DFT results

ωB97M-V//ωB97X-D3(BJ) gives gaseous W(NO)⁺ (quintet, cation of: nitrosyltungsten) (remark: the singlet is spin-contaminated, so the true gap may differ much; a ground state's spin is unsure) a singlet–quintet electronic energy gap, E(singlet) − E(quintet) of 0.35 eV.